rev-vdW-DF2 gives a parallel bilayer of InSe sliding from AbbA BccB to AbbA CaaC stacking (under a vertical pressure of 8 GPa, sites lettered from the bottom, anions in capitals) (remark: not checked against measurements) a fixed lattice constant (a = a_monolayer) of 4.035 Å, a change in the vacuum-to-vacuum electric potential difference, top minus bottom of 11.5 mV, a 2D switchable OOP polarization (half the absolute change in dipole moment per area) of 0.051 pC/m, a 2D stiffness coefficient C11 of a single layer of 51.9 N/m and a 2D stiffness coefficient C12 of a single layer of 13.9 N/m.
HSE06 on r2SCAN geometries predicts that an O atom (bonded to 1 In and 3 Zn; 3.28 Å from the defect) at an O vacancy holding one H (charge -1; as H on metal; the missing O was bonded to 4 Zn; nearest metals Zn at 1.8 Å, Zn at 1.9 Å, Zn at 2.2 Å, Zn at 2.8 Å and Zn at 3.4 Å) in amorphous oxide of In and Zn in the atomic ratio 1:5 (remark: such values missed their lab check; a learned potential made the glass; it may ionize in a larger cell; metals trap two of the electrons, and in HSE06 such forms are almost never as stable as charge +1) has a nuclear quadrupole coupling constant C_Q of ¹⁷O of 5.91 MHz.
transition-state theory on r2SCAN+rVV10 gives (cyclopentadienyl)tris(dimethylamido)hafnium adsorbed on a full inhibitor layer of butanal (bound by butanal → C4H7O* + ½ H2; 4.0 per nm²) on pristine W(110) (in-plane cell area 1.48 nm², pressure of the gas 10 Pa) (remark: not checked against measurements; with estimated vibrations) a log10 of the equilibrium site occupancy (fraction of sites) by the intact molecule at 250 °C, neglecting reactions of -9.4.
scalar-relativistic Hartree-Fock predicts that an isolated pair of neutral O and Cr atoms (lowest electronic state found, spin-unrestricted) (remark: unlike r2SCAN's) has a 2M_S at R = 1.1 Å of 4.